PBEsol run on ZrVAg (P4/nmm, No. 129) finished: ΔHf = -0.02 eV atom⁻¹
SevenNet-l3i5 (machine-learned potential) run on Hg3Te2F2 (I213) finished: V/N = 26.7 Å^3/atom
HSE06 run on HfNb2 (P-6m2, No. 187) finished: ΔHf = 0.25 eV atom⁻¹
rev-vdW-DF2 run on Ru2GaP (P4/mmm, No. 123) (remark: without LO-TO splitting) finished: top zone-centre optical mode = 383 cm^-1